DFT results

DFT (LDA) predicts that a (001)-oriented surface of PdTeI (P4_2/mmc, #131) (8.4 Å thin film) (remark: doubtful: it includes the strain energy of another functional's geometry) has a surface energy of 0.37 J/m².
MACE-MPA-0 (machine-learned potential) gives a (001)-oriented surface of Sr2In2Al (C2/m, #12) (10.5 Å thin film) a surface energy of 0.53 J/m².
DFT-HSE06 predicts that a (110)-oriented surface of Sc5IrZn4 (P4/mmm, #123) (9.3 Å thin film) (remark: doubtful: it includes the strain energy of another functional's geometry) has a surface energy of 1.47 J/m².
DFT-r2SCAN gives a (10-10)-oriented surface of SrZn2 (P6_3/mmc, #194) (10.0 Å thin film) (remark: doubtful: it includes the strain energy of another functional's geometry) a surface energy of 0.54 J/m².